Formula & Space group & Case & Functional & Remark & Result & observed \\
\hline
Ba$_{2}$Zr$_{3}$O$_{8}$ & C2/m & neutral interstitial lithium, 26-atom cell & HSE06 & - & calculated maximum bandgap in the neighbourhood of the Fermi energy 5.023 eV; calculated energy of the lowest unoccupied state relative to the highest occupied state 0.000 eV & - \\
La$_{3}$MoO$_{6}$ & R$\bar{3}$ & neutral vacant molybdenum site (site 1 of 2), 40-atom cell & PBEsol & not the ground state; doubtful & calculated maximum bandgap in the neighbourhood of the Fermi energy 1.957 eV & - \\
scheelite-type BaMoO4 & I41/a & Pt substituting for Mo, 1 in 4 & HSE06 & - & calculated maximum bandgap in the neighbourhood of the Fermi energy 2.746 eV; calculated energy of the lowest unoccupied state relative to the highest occupied state 2.746 eV & undoped BaMoO4 (scheelite, I41/a): optical gap 4.5 eV (powder, ball-milled 5 h at 500 rpm, crystallite size 24 nm, UV-Vis absorption) \\
CsRbAuCl & R3m & K substituting for Rb, 1 in 7 & r²SCAN & - & calculated maximum bandgap in the neighbourhood of the Fermi energy 3.133 eV; calculated energy of the lowest unoccupied state relative to the highest occupied state 3.133 eV & - \\
3R-CuAlO$_{2}$ & - & selenium replacing oxygen, 1 in 14 & LDA & - & calculated maximum bandgap in the neighbourhood of the Fermi energy 1.293 eV; calculated energy of the lowest unoccupied state relative to the highest occupied state 1.293 eV & - \\
BiTeO$_{4}$ & P1 & antimony replacing bismuth (site 3 of 3), 1 in 8 & HSE06 & - & calculated maximum bandgap in the neighbourhood of the Fermi energy 3.383 eV; calculated energy of the lowest unoccupied state relative to the highest occupied state 3.383 eV & - \\
Na$_{2}$MgAlF$_{7}$ weberite & - & oxygen replacing fluorine (next to 1 Al), 1 in 28 & HSE06 & - & calculated maximum bandgap in the neighbourhood of the Fermi energy 3.728 eV; calculated energy of the lowest unoccupied state relative to the highest occupied state 3.728 eV; net spin magnetization integrated over the cell 1 μ_B; maximum site-projected spin moment 0.817 μ_B & - \\
La$_{2}$YLuO$_{6}$ & R3 & - & BLYP & - & calculated maximum bandgap in the neighbourhood of the Fermi energy 4.064 eV; calculated energy of the lowest unoccupied state relative to the highest occupied state 4.064 eV & - \\